Simulation summary

DD-PBE0 on HSE06 geometries run on bixbyite In2O3 in Ia-3, no. 206, molybdenum–vacancy complex (Mo_In–V_In), charge +1, spin 1/2, on the In site with 6 O at a mean 2.18 Å and the In site with 6 O at a mean 2.19 Å, about C1 symmetry, nucleus: In with 6 O at 2.11 to 2.27 Å, 2.22 Å from the atom with the most spin (remark: this charge is never the stable one; the isotropic part lacks core polarization) finished: indium-115 isotropic HFC constant = -72.3 MHz, ¹¹⁵In dipolar hyperfine coupling T (A∥ = A_iso + 2T) = -2.53 MHz